DFT results

Q: What does HSE06 give for Nb₃W₅ in Cmmm?
A: The density of states within about 0.2 eV of the Fermi energy is 0.396 states/eV per atom.

Q: What does PBEsol give for K2ThAu2Te4 in C2/m?
A: The mean atomic volume is 33.1 A^3/atom.

Task: estimate the MACE-MPA-0 (machine-learned potential) result for ordered Hf₀.₂₅Zr₀.₇₅MoN in I4mm (remark: without LO-TO splitting).
Answer: top zone-centre optical mode 557 cm⁻¹

Task: estimate the r2SCAN result for CsY₂TlSe₄ in P6̄m2 (+1% uniaxial strain along [0001]).
Answer: mean atomic volume 31.0 A^3/atom

Task: estimate the r2SCAN result for BeZn₃S₂Se₂ in Cmm2 (+0.5% biaxial strain in the (001) plane) (remark: without LO-TO splitting).
Answer: top zone-centre optical mode 466 cm⁻¹

Task: estimate the PBEsol result for Ba2Au2AsP in Amm2 (remark: doubtful: it relaxed to a cell whose proportions differ from the given one's by over 8%).
Answer: mean atomic volume 25.7 A^3/atom

Task: estimate the PBEsol result for BeAg₂SnTe₄ in I4̄2m (remark: doubtful: two programs disagree under PBEsol).
Answer: lattice contribution to the c-axis thermal conductivity at room temperature 2.349 W m⁻¹ K⁻¹

Q: What does r2SCAN give for Hf₂Mo in Cmcm (-1% uniaxial strain along [010])?
A: The density of states within about 0.2 eV of the Fermi energy is 1.022 states/eV per atom.

Task: estimate the HSE06 result for In3Ga2P4As in Imm2 (-1% biaxial strain in the (001) plane) (remark: without LO-TO splitting).
Answer: top zone-centre optical mode 362 cm⁻¹

Task: estimate the HSE06 result for NiLi₃ in P4/mmm (remark: doubtful: it relaxed to a cell whose proportions differ from the given one's by over 8%; without LO-TO splitting).
Answer: top zone-centre optical mode 367 cm⁻¹

Q: What does r2SCAN give for BaAl₂Se₂Te₂ in Cccm (+1% uniaxial strain along [100])?
A: The ε(0) is 9.5.

Task: estimate the PET-MAD-S 1.6 (machine-learned potential) result for wurtzite Si₀.₅Ge₀.₅ in P6₃mc.
Answer: mean atomic volume 21.4 A^3/atom

Task: estimate the mBEEF result for HfZrPtS₆ in P3m1.
Answer: reciprocal of the direction-averaged inverse hole effective mass 1.356 m0

Task: estimate the PBEsol result for FrLuSe₂ in R3̄m (+1.6% biaxial strain in the (10-10) plane).
Answer: lowest zone-center optical phonon frequency (negative if imaginary) 40.99 cm⁻¹, mean high-frequency relative permittivity 6.199 and zero-frequency electronic refractive index (directional average) 2.490

Q: What does LDA give for IrGaGe in F4̄3m?
A: The bulk modulus is 158 GPa.

Q: What does rVV10 give for Bi2Se2IBr in Pm?
A: The Hill shear modulus is 10.32 GPa, the aggregate Young's modulus Y (VRH) is 26.89 GPa and the νH is 0.302.

Task: estimate the r2SCANh result for Cd₃Be₃Se₄Te₂ in P3m1.
Answer: computed energy band gap 1.36 eV

Task: estimate the r2SCAN result for ordered Cd₀.₂₅Zn₀.₇₅Te₀.₂₅S₀.₂₅Se₀.₅ in Amm2.
Answer: mean atomic volume 24.8 A^3/atom

Task: estimate the PET-MAD-S 1.6 (machine-learned potential) result for Hf₂TiN₂ in R3m (remark: without LO-TO splitting).
Answer: top zone-centre optical mode 563 cm⁻¹

Task: estimate the PBEsol result for GaAsO₃ in R3m.
Answer: mean atomic volume 12.4 A^3/atom

Task: estimate the rVV10 result for ZrTaSnS6 in P3m1.
Answer: mean atomic volume 22.2 A^3/atom

Q: What does AM05 give for RuPtCuAl in Pmmm?
A: The density of states within about 0.2 eV of the Fermi energy is 0.773 states/eV per atom and the mean Fermi velocity ⟨vF⟩ is 3.101 10⁵ m/s.

Task: estimate the r2SCAN+D3(BJ)-ATM result for Cs2K2OIBr in I4mm.
Answer: formation energy per atom -1.73 eV atom⁻¹

Task: estimate the HSE06 result for isokite (CaMgPO₄F).
Answer: computed energy band gap 7.69 eV